compound, system, method, remark, result
the gas-phase reaction Cr(CO)5(thf) → Cr(CO)4(thf) + CO, thf: tetrahydrofuran, a collision-limit estimate on CCSD(T)//PBE0-D3(BJ), not checked against measurements; the program warned about an electronic state, log10 of an upper bound on the high-pressure rate constant in s⁻¹ at 200 °C 3.8; log10 of an upper bound on the high-pressure rate constant in s⁻¹ at 300 °C 6.3; log10 of an upper bound on the high-pressure rate constant in s⁻¹ at 400 °C 8.0
the gas-phase reaction IrCl(cod) → IrCl + cod, "cod: 1,5-cyclooctadiene", a collision-limit estimate on r2SCAN-D4//PBE0-D3(BJ), not checked against measurements; spin-orbit coupling is treated only roughly, log10 of an upper bound on the high-pressure rate constant in s⁻¹ at 200 °C -29.3; log10 of an upper bound on the high-pressure rate constant in s⁻¹ at 300 °C -20.8; log10 of an upper bound on the high-pressure rate constant in s⁻¹ at 400 °C -14.8
the gas-phase reaction InFCl2 → InCl2 + F, -, a collision-limit estimate on r2SCAN-D4//PBE0-D3(BJ), not checked against measurements, log10 of an upper bound on the high-pressure rate constant in s⁻¹ at 200 °C -30.6; log10 of an upper bound on the high-pressure rate constant in s⁻¹ at 300 °C -22.3; log10 of an upper bound on the high-pressure rate constant in s⁻¹ at 400 °C -16.5
gas-phase reaction FeCpMe(CO)2 → FeMe(CO)2 + Cp, -, a collision-limit estimate on ωB97M(2)//PBE0-D3(BJ), not checked against measurements; far from the other functionals; a ground state's spin is unsure, log10 of an upper bound on the high-pressure rate constant in s⁻¹ at 200 °C -41.2; log10 of an upper bound on the high-pressure rate constant in s⁻¹ at 300 °C -30.1; log10 of an upper bound on the high-pressure rate constant in s⁻¹ at 400 °C -22.2
the gas-phase reaction [AgBr]2 → 2 AgBr, -, a collision-limit estimate on ωB97M-V//PBE0-D3(BJ), not checked against measurements, log10 of an upper bound on the high-pressure rate constant in s⁻¹ at 200 °C -3.5; log10 of an upper bound on the high-pressure rate constant in s⁻¹ at 300 °C 0.0; log10 of an upper bound on the high-pressure rate constant in s⁻¹ at 400 °C 2.5
the gas-phase reaction BBr3(thf) → BBr3 + THF, thf: tetrahydrofuran, a collision-limit estimate on r2SCAN-D4//PBE0-D3(BJ), not checked against measurements, log10 of an upper bound on the high-pressure rate constant in s⁻¹ at 200 °C 10.9; log10 of an upper bound on the high-pressure rate constant in s⁻¹ at 300 °C 12.3
gas-phase reaction ZnMe(NHMe) → ZnMe + NHMe, -, a collision-limit estimate on ωB97M(2)//PBE0-D3(BJ), not checked against measurements, log10 of an upper bound on the high-pressure rate constant in s⁻¹ at 200 °C -18.4; log10 of an upper bound on the high-pressure rate constant in s⁻¹ at 300 °C -12.1; log10 of an upper bound on the high-pressure rate constant in s⁻¹ at 400 °C -7.6
gas-phase reaction W(CO)5(N2) → W(CO)4(N2) + CO, -, a collision-limit estimate on CCSD(T)//PBE0-D3(BJ), not checked against measurements, log10 of an upper bound on the high-pressure rate constant in s⁻¹ at 200 °C -1.1; log10 of an upper bound on the high-pressure rate constant in s⁻¹ at 300 °C 2.4; log10 of an upper bound on the high-pressure rate constant in s⁻¹ at 400 °C 4.8
the gas-phase reaction ZrPh4 → ZrPh3 + Ph, -, a collision-limit estimate on ωB97M(2)//PBE0-D3(BJ), not checked against measurements, log10 of an upper bound on the high-pressure rate constant in s⁻¹ at 200 °C -19.4; log10 of an upper bound on the high-pressure rate constant in s⁻¹ at 300 °C -12.5; log10 of an upper bound on the high-pressure rate constant in s⁻¹ at 400 °C -7.7
gas-phase reaction Al(allyl)Me2 → AlMe2 + allyl, -, a collision-limit estimate on ωB97M(2)//PBE0-D3(BJ), not checked against measurements, log10 of an upper bound on the high-pressure rate constant in s⁻¹ at 200 °C -13.5; log10 of an upper bound on the high-pressure rate constant in s⁻¹ at 300 °C -7.9; log10 of an upper bound on the high-pressure rate constant in s⁻¹ at 400 °C -4.0
gas-phase reaction YCl3(PMe3) → YCl3 + PMe3, -, a collision-limit estimate on ωB97M-V//PBE0-D3(BJ), not checked against measurements, log10 of an upper bound on the high-pressure rate constant in s⁻¹ at 200 °C 2.8; log10 of an upper bound on the high-pressure rate constant in s⁻¹ at 300 °C 5.5; log10 of an upper bound on the high-pressure rate constant in s⁻¹ at 400 °C 7.4
gas-phase reaction Zn(OEt)2 → Zn(OEt) + OEt, -, a collision-limit estimate on PBE0-D3(BJ), not checked against measurements, log10 of an upper bound on the high-pressure rate constant in s⁻¹ at 200 °C -16.0; log10 of an upper bound on the high-pressure rate constant in s⁻¹ at 300 °C -9.7; log10 of an upper bound on the high-pressure rate constant in s⁻¹ at 400 °C -5.2
gas-phase reaction CH2I2 → CHI2 + H, -, a collision-limit estimate on r2SCAN-D4//PBE0-D3(BJ), not checked against measurements, log10 of an upper bound on the high-pressure rate constant in s⁻¹ at 200 °C -24.8; log10 of an upper bound on the high-pressure rate constant in s⁻¹ at 300 °C -17.5; log10 of an upper bound on the high-pressure rate constant in s⁻¹ at 400 °C -12.3
gas-phase reaction Te(OEt)2 → Te(OEt) + OEt, -, a collision-limit estimate on PBE0-D3(BJ), not checked against measurements, log10 of an upper bound on the high-pressure rate constant in s⁻¹ at 200 °C -3.9; log10 of an upper bound on the high-pressure rate constant in s⁻¹ at 300 °C 0.4; log10 of an upper bound on the high-pressure rate constant in s⁻¹ at 400 °C 3.4
the gas-phase reaction MnCp(C2Me2)(CO)2 → MnCp(CO)2 + butyne, "C2Me2: 2-butyne, butyne: 2-butyne", a collision-limit estimate on CCSD(T)//PBE0-D3(BJ), not checked against measurements; a ground state's spin is unsure, log10 of an upper bound on the high-pressure rate constant in s⁻¹ at 200 °C 3.3; log10 of an upper bound on the high-pressure rate constant in s⁻¹ at 300 °C 6.2; log10 of an upper bound on the high-pressure rate constant in s⁻¹ at 400 °C 8.2
gas-phase reaction SiMe3(SMe) → SiMe3 + SMe, -, a collision-limit estimate on CCSD(T)//PBE0-D3(BJ), not checked against measurements, log10 of an upper bound on the high-pressure rate constant in s⁻¹ at 200 °C -22.6; log10 of an upper bound on the high-pressure rate constant in s⁻¹ at 300 °C -15.4; log10 of an upper bound on the high-pressure rate constant in s⁻¹ at 400 °C -10.4
gas-phase reaction BMe2Br → BMe2 + Br, -, a collision-limit estimate on PBE0-D3(BJ), not checked against measurements, log10 of an upper bound on the high-pressure rate constant in s⁻¹ at 200 °C -31.2; log10 of an upper bound on the high-pressure rate constant in s⁻¹ at 300 °C -22.8; log10 of an upper bound on the high-pressure rate constant in s⁻¹ at 400 °C -16.9
the gas-phase reaction AlMe2Cl(thf) → AlMe2Cl + THF, thf: tetrahydrofuran, a collision-limit estimate on ωB97M-V//PBE0-D3(BJ), not checked against measurements, log10 of an upper bound on the high-pressure rate constant in s⁻¹ at 200 °C 6.3; log10 of an upper bound on the high-pressure rate constant in s⁻¹ at 300 °C 8.4; log10 of an upper bound on the high-pressure rate constant in s⁻¹ at 400 °C 9.9
gas-phase reaction GeMe3(NHEt) → GeMe3 + NHEt, -, a collision-limit estimate on ωB97M(2)//PBE0-D3(BJ), not checked against measurements, log10 of an upper bound on the high-pressure rate constant in s⁻¹ at 200 °C -19.5; log10 of an upper bound on the high-pressure rate constant in s⁻¹ at 300 °C -12.7; log10 of an upper bound on the high-pressure rate constant in s⁻¹ at 400 °C -8.0
gas-phase reaction WCl4(NH2)2 → WCl4(NH2) + NH2, -, a collision-limit estimate on PBE0-D3(BJ), not checked against measurements, log10 of an upper bound on the high-pressure rate constant in s⁻¹ at 200 °C -3.1; log10 of an upper bound on the high-pressure rate constant in s⁻¹ at 300 °C 0.8; log10 of an upper bound on the high-pressure rate constant in s⁻¹ at 400 °C 3.5
gas-phase reaction InCl2(dmae) → InCl2 + dmae, dmae: 2-dimethylaminoethoxo, a collision-limit estimate on CCSD(T)//PBE0-D3(BJ), not checked against measurements, log10 of an upper bound on the high-pressure rate constant in s⁻¹ at 200 °C -24.5; log10 of an upper bound on the high-pressure rate constant in s⁻¹ at 300 °C -16.6; log10 of an upper bound on the high-pressure rate constant in s⁻¹ at 400 °C -11.1
gas-phase reaction InMe3(OH2) → InMe3 + H2O, -, a collision-limit estimate on ωB97M(2)//PBE0-D3(BJ), not checked against measurements; at the collision or kT/h limit, log10 of an upper bound on the high-pressure rate constant in s⁻¹ at 400 °C 13.1
gas-phase reaction RhCp(CO)(thf) → RhCp(CO) + THF, thf: tetrahydrofuran, a collision-limit estimate on PBE0-D3(BJ), not checked against measurements; a ground state's spin is unsure, log10 of an upper bound on the high-pressure rate constant in s⁻¹ at 200 °C 8.9; log10 of an upper bound on the high-pressure rate constant in s⁻¹ at 300 °C 10.7; log10 of an upper bound on the high-pressure rate constant in s⁻¹ at 400 °C 11.9
the gas-phase reaction [Sn(OiPr)2]2 → 2 Sn(OiPr)2, -, a collision-limit estimate on ωB97M(2)//PBE0-D3(BJ), not checked against measurements, log10 of an upper bound on the high-pressure rate constant in s⁻¹ at 200 °C 2.9; log10 of an upper bound on the high-pressure rate constant in s⁻¹ at 300 °C 6.1; log10 of an upper bound on the high-pressure rate constant in s⁻¹ at 400 °C 8.4
the gas-phase reaction SnMe3(OtBu) → SnMe2(OtBu) + Me, -, a collision-limit estimate on PBE0-D3(BJ), not checked against measurements, log10 of an upper bound on the high-pressure rate constant in s⁻¹ at 200 °C -12.2; log10 of an upper bound on the high-pressure rate constant in s⁻¹ at 300 °C -6.8; log10 of an upper bound on the high-pressure rate constant in s⁻¹ at 400 °C -3.1
gas-phase reaction InHI2 → InI2 + H, -, a collision-limit estimate on r2SCAN-D4//PBE0-D3(BJ), not checked against measurements, log10 of an upper bound on the high-pressure rate constant in s⁻¹ at 200 °C -11.3; log10 of an upper bound on the high-pressure rate constant in s⁻¹ at 300 °C -6.5; log10 of an upper bound on the high-pressure rate constant in s⁻¹ at 400 °C -3.1
the gas-phase reaction WOCl4 → WOCl3 + Cl, -, a collision-limit estimate on r2SCAN-D4//PBE0-D3(BJ), not checked against measurements, log10 of an upper bound on the high-pressure rate constant in s⁻¹ at 200 °C -15.6; log10 of an upper bound on the high-pressure rate constant in s⁻¹ at 300 °C -9.7; log10 of an upper bound on the high-pressure rate constant in s⁻¹ at 400 °C -5.7
gas-phase reaction PbMe4 → PbMe3 + Me, -, a collision-limit estimate on ωB97M(2)//PBE0-D3(BJ), not checked against measurements, log10 of an upper bound on the high-pressure rate constant in s⁻¹ at 200 °C -8.4; log10 of an upper bound on the high-pressure rate constant in s⁻¹ at 300 °C -3.6; log10 of an upper bound on the high-pressure rate constant in s⁻¹ at 400 °C -0.3
gas-phase reaction MoF5(OH) → MoF5 + OH, -, a collision-limit estimate on r2SCAN-D4//PBE0-D3(BJ), not checked against measurements, log10 of an upper bound on the high-pressure rate constant in s⁻¹ at 200 °C -16.0; log10 of an upper bound on the high-pressure rate constant in s⁻¹ at 300 °C -10.1; log10 of an upper bound on the high-pressure rate constant in s⁻¹ at 400 °C -5.9
the gas-phase reaction GeCl2(OiPr)2 → GeCl(OiPr)2 + Cl, -, a collision-limit estimate on r2SCAN-D4//PBE0-D3(BJ), not checked against measurements, log10 of an upper bound on the high-pressure rate constant in s⁻¹ at 200 °C -24.4; log10 of an upper bound on the high-pressure rate constant in s⁻¹ at 300 °C -17.1; log10 of an upper bound on the high-pressure rate constant in s⁻¹ at 400 °C -12.0
gas-phase reaction Ge(allyl)2 → Ge(allyl) + allyl, -, a collision-limit estimate on ωB97M(2)//PBE0-D3(BJ), not checked against measurements, log10 of an upper bound on the high-pressure rate constant in s⁻¹ at 200 °C -4.1; log10 of an upper bound on the high-pressure rate constant in s⁻¹ at 300 °C -0.1; log10 of an upper bound on the high-pressure rate constant in s⁻¹ at 400 °C 2.8
gas-phase reaction LuH3 → LuH2 + H, -, a collision-limit estimate on r2SCAN-D4//PBE0-D3(BJ), not checked against measurements, log10 of an upper bound on the high-pressure rate constant in s⁻¹ at 200 °C -16.0; log10 of an upper bound on the high-pressure rate constant in s⁻¹ at 300 °C -10.4; log10 of an upper bound on the high-pressure rate constant in s⁻¹ at 400 °C -6.4